clean monoclinic HfO$_2$($\bar{1}$11) surface, band of the symmetric C-H stretch of CH3 bonded to Si (the higher in wavenumber of 2 such; one mode per cell) at the reacting site after the step SiMe2(NMe2)2 → SiMe2(NMe2)* + NMe2*, 1.3 nm² cell; rev-vdW-DF2 (remark: such values missed their lab check in r2SCAN+rVV10; the product may have lower forms); harmonic frequency ω: 2936 cm^-1
CuAu-I ordered InGaAs$_2$ (space group P$\bar{4}$m2), tin-carbon pair (Sn$_{\mathrm{In}}$–C$_{\mathrm{As}}$), In and Ga in alternate (001) planes (the real alloy is mostly random), charge 0, Cs symmetry, local vibrational mode: the highest of 3; HSE06 at r²SCAN's lattice; harmonic vibrational frequency (64-site supercell, single k-point): 547 cm^-1
α-cristobalite SiO2(101) with 4.9 single silanols per nm², band of the O-H stretch of OH bonded to Hf and In (mixed with the O-H stretch of OH bonded to Hf; one mode per cell) at the reacting site after the step Hf-O-H* + InMe3 → Hf-O-InMe2* + CH4 (earlier: HfCl4 binds at O-H and loses Cl as HCl, then H2O replaces the grafted group's Cl with OH, releasing HCl (three times)), 1.6 nm² cell; PBEsol (remark: such values missed their lab check in r2SCAN+rVV10; noisy force constants; the product may have lower forms); harmonic frequency ω: 3755 cm^-1
GaN (gallium mononitride), nitrogen-aluminum pair (N$_{\mathrm{i}}$–Al$_{\mathrm{Ga}}$), charge +2, C1 symmetry, local vibrational mode: the 5th highest of 8, in a phonon gap; r2SCAN (remark: its lab check passed, but had no case like this); harmonic frequency ω: 469 cm^-1; harmonic vibrational frequency with the defect's ¹⁴N replaced by ¹⁵N: 466 cm^-1
Ru(0001) (clean), band of the antisymmetric deformation of CH3 bonded to In (4 modes per cell) at the reacting site after the step InMe3 → InMe2* + Me*, 1.0 nm² cell; rev-vdW-DF2 (remark: such values missed their lab check in r2SCAN+rVV10; the product may have lower forms); intensity-weighted average harmonic wavenumber: 1387 cm^-1
hydroxylated (0001) surface of α-Al$_2$O$_3$ at a bridging OH coverage of 15.3 nm⁻², band of the bend of CH bonded to two C (the 9th highest in wavenumber of 9 such; one mode per cell) at the reacting site after the step O-H* + SiPh(OMe)3 → O-SiPh(OMe)2* + MeOH, 1.4 nm² cell; PBEsol (remark: such values missed their lab check in r2SCAN+rVV10; the product may have lower forms); harmonic frequency ω: 692 cm^-1
amorphous InGaZnO$_4$ surface carrying 6.9 × 10¹⁴ OH/cm², band of the Ga-O stretch of O bonded to Ga and Si (mixed with the Si-O stretch of O bonded to Ga and Si; one mode per cell) at the reacting site after the step O-H* + SiH3(NiPr2) → O-SiH3* + HNiPr2, 1.2 nm² cell; rev-vdW-DF2 (remark: such values missed their lab check in r2SCAN+rVV10; one small patch, and a learned potential made the glass; the product may have lower forms); harmonic frequency ω: 502 cm^-1
dimerized Si(100)-(2×1) slab with one Si–NH$_2$ and one Si–H bond per dimer (all Si–NH$_2$ on the same side of the row), band of the wag of NH2 bonded to Si (the higher in wavenumber of 2 such; one mode per cell) at the reacting site after the step N-H* + MoO2Cl2 → N-MoO2Cl* + HCl, 1.2 nm² cell; r²SCAN+rVV10 (remark: the product may have lower forms); harmonic frequency ω: 623 cm^-1; harmonic wavenumber after deuteration (H → D): 496 cm^-1
bixbyite In2O3 (space group Ia-3), N on O's site next to Sn on In's site, charge +1, C1 symmetry, local vibrational mode: the only one; PBEsol at r²SCAN's lattice (remark: its lab check passed, but had no case like this; may lie within the host's longitudinal optical band); harmonic frequency ω: 627 cm^-1
InP (indium monophosphide), phosphorus-carbon pair (P$_{\mathrm{In}}$–C$_{\mathrm{P}}$), charge +1, C3v symmetry, local vibrational mode: the 3rd highest of 8 found about its light atoms; HSE06 at r²SCAN's lattice (remark: further local modes may be missing; may lie within the host's longitudinal optical band); harmonic vibrational frequency (64-site supercell, single k-point): 355 cm^-1
(0001) surface of β-Si$_3$N$_4$ bearing 6.0 NH$_2$ and 6.0 NH per square nanometer, band of the twist of SiH2 bonded to I and N (mixed with the bend of NH bonded to two Si; one mode per cell) at the reacting site after the step N-H* + SiH2I2 → N-SiH2I* + HI, 1.5 nm² cell; rev-vdW-DF2 (remark: such values missed their lab check in r2SCAN+rVV10; the product may have lower forms); harmonic frequency ω: 791 cm^-1
AlN (aluminium nitride), nitrogen-nitrogen pair (N$_{\mathrm{i}}$–N$_{\mathrm{i}}$), charge 0, C1 symmetry, local vibrational mode: the 3rd highest of 3; HSE06 at r²SCAN's lattice; harmonic frequency ω: 1069 cm^-1
monoclinic ZrO2 (space group P21/c), N on O's site next to Y on Zr's site, charge +4, at a 3-fold site of O, C1 symmetry, local vibrational mode: the 2nd highest of 3, mainly a stretch of O-N; HSE06 at r²SCAN's lattice (remark: its lab check passed, but had no case like this; the structure may be metastable in r2SCAN); harmonic frequency ω: 1348 cm^-1
Ir(111) (clean), band of the symmetric Mo-F stretch of F bonded to Ir and Mo (mixed with the Ir-Mo stretch of Mo bonded to five F and Ir; skeletal bend at Mo bonded to five F and Ir; the lower in wavenumber of 2 such; one mode per cell) at the reacting site after the step MoF6 → MoF5* + F*, 1.0 nm² cell; r²SCAN+rVV10 (remark: such values missed their lab check in r2SCAN+rVV10; the product may have lower forms); harmonic frequency ω: 310 cm^-1
CaF2 (space group Fm-3m), Na on Ca's site next to interstitial H, charge 0, C2v symmetry, local vibrational mode: the 2nd highest of 4, a bend or wag of H across its bonds to F and F; HSE06 at r²SCAN's lattice; harmonic frequency ω: 1553 cm^-1
2H-MoS2 (space group P63/mmc), P on S's site next to a vacancy of Mo, 2H polytype, at the measured lattice, charge -3, C1 but nearly Cs symmetry, local vibrational mode: the highest of 2, mainly a stretch of S-P; PBEsol (remark: the structure may be metastable in r2SCAN); harmonic frequency ω: 515 cm^-1
W(110) (clean), band of the symmetric W-O stretch of O bonded to three W (one mode per cell) at the reacting site after the step MoO2Cl2 → MoOCl2* + O*, 1.1 nm² cell; rev-vdW-DF2 (remark: such values missed their lab check in r2SCAN+rVV10; the product may have lower forms); harmonic frequency ω: 548 cm^-1